Simulation summary

tetragonal CsRbCu2Hf2N4 in I-42m by DFT (PBE) → volume 19 Å³/atom